Calculations on a silicon dangling bond back-bonded to three silicon atoms near the interface of SiO₂ with Si(001) (0.8 Å into the Si from interface 2, Fermi level at the VBM of Si, against H₂ molecules) with HISS (remark: one site in one model; not checked against measurements) yield an E_form(q = +1) with respect to the H-passivated site of 1.25 eV, an E_form(q = 0) with respect to the H-passivated site of 1.22 eV and an E_form(q = -1) with respect to the H-passivated site of 2.37 eV.
Calculations on a C dangling bond (backed by three Si) near the interface of SiO2 on 4H-SiC(1-100) (1.4 Å into the 4H-SiC from interface 2, Fermi level at the VBM of 4H-SiC, against H2 molecules) with hybrid DFT (HSE06) (remark: one site in one model; not checked against measurements) yield an E_form(q = +1) with respect to the H-passivated site of 2.35 eV, an E_form(q = 0) with respect to the H-passivated site of 2.15 eV and an E_form(q = -1) with respect to the H-passivated site of 3.87 eV.
With hybrid DFT (HSE06), we obtain for a Si dangling bond (backed by three Si, a centre of the Pb family) near the interface of HfO₂-on-SiO₂ double layer on Si(110) (0.9 Å into the Si from interface 4, the lower (110) face of Si against SiO2, Fermi level at the VBM of Si, against H2 molecules) (remark: one site in one model; not checked against measurements) an E_form(q = +1) with respect to the H-passivated site of 0.90 eV, an E_form(q = 0) with respect to the H-passivated site of 1.09 eV and an E_form(q = -1) with respect to the H-passivated site of 2.12 eV.
Calculations on an N dangling bond (backed by three Ga) near the interface of Si3N4 on the polar faces of GaN (1.0 Å into the GaN from interface 2, the N face, (000-1), of GaN against Si3N4, Fermi level at the VBM of GaN, against H2 molecules) with DFT (r2SCAN) (remark: one site in one model; a nearby site is lower; a lower state of another sort isn't counted; not checked against measurements) yield an E_form(q = 0) with respect to the H-passivated site of 1.80 eV.